Computed values

With PET-OMat-S (machine-learned potential), we obtain for TlBiSe2 in #160 an enthalpy of formation of -0.43 eV/atom. With GGA-PBEsol, we obtain for In2Al in #140 an enthalpy of formation of 0.08 eV/atom. Calculations on SrAlSiP3 in #4 with vdW-DF3-opt1 (remark: doubtful: it includes the strain energy of another functional's geometry) yield an enthalpy of formation of -0.63 eV/atom. With TM, we obtain for Fe5Pt in #65 (remark: doubtful: it includes the strain energy of another functional's geometry) an enthalpy of formation of -0.07 eV/atom. Calculations on HgTlInSnBr4 in #8 with PET-MAD-S 1.6 (machine-learned potential) yield an enthalpy of formation of -0.83 eV/atom. Calculations on Au2CdGeSe2S2 in #1 with rev-vdW-DF2 (remark: doubtful: it includes the strain energy of another functional's geometry) yield an enthalpy of formation of -0.24 eV/atom. With MS0, we obtain for SrYRu2Ge2 in #99 an enthalpy of formation of -0.60 eV/atom. With r²SCAN, we obtain for YCo2Ni2Sn in #65 an enthalpy of formation of -0.21 eV/atom. With BLYP, we obtain for Ni8Al3B in #89 (remark: doubtful: it includes the strain energy of another functional's geometry) an enthalpy of formation of -0.20 eV/atom. With DFT-LDA, we obtain for AuAsO2 in #11 an enthalpy of formation of -0.85 eV/atom. With GGA-PBEsol, we obtain for TlAsS2 in #160 an enthalpy of formation of -0.23 eV/atom. With PBEsol+SOC, we obtain for MgLa2InN in #123 (remark: doubtful: it includes the strain energy of another functional's geometry) an enthalpy of formation of -0.80 eV/atom.